First-principles data

RbLaCuO3 (space group C2/m, no. 12); r²SCAN shifted to the HSE06 gap; Abbe number 9.1
C8H12I2N4Se2 (space group P-1, no. 2); r²SCAN+rVV10 shifted to the HSE06 gap; Abbe number 6.6
C21H15BrN2S (space group P-1, no. 2); r²SCAN+rVV10 shifted to the HSE06 gap; Abbe number 6.4
C18H16B2F8N4 (space group P-1, no. 2); r²SCAN+rVV10 shifted to the HSE06 gap; Abbe number 5.1
PbPdF5 (space group C2/c, no. 15); r²SCAN shifted to the HSE06 gap; Abbe number 5.6
C6H5N2O6Rb (space group P2_1/c, no. 14); r²SCAN+rVV10 shifted to the HSE06 gap; Abbe number 4.6
C17H13NO5 (space group P-1); r²SCAN+rVV10 shifted to the HSE06 gap; Abbe number 4.4
C11H10Cl2N2O4 (space group P-1); r²SCAN+rVV10 shifted to the HSE06 gap; Abbe number 9.6
C15H9F5N2O (space group P-1, no. 2); r²SCAN+rVV10 shifted to the HSE06 gap; Abbe number 4.2
C12H20N6O8S2Zn (space group C2/m); r²SCAN+rVV10 shifted to the HSE06 gap; Abbe number 12
C12H14O2 (space group P-1); r²SCAN+rVV10 shifted to the HSE06 gap; Abbe number 8.1
HgI2Cl (space group P1, no. 1); r²SCAN+rVV10 shifted to the HSE06 gap; Abbe number 6.7